Simulation summary

Within sX-LDA, the (11-20) surface plane of AlLiRb2F6 (space group #164) (5.9 Å film) is found to have a CBM depth below vacuum of 1.4 eV.
The (001) surface plane of TaZrN3 (space group #62) (12.0 Å film) was studied in HSE06, where its CBM depth below vacuum equals 4.5 eV.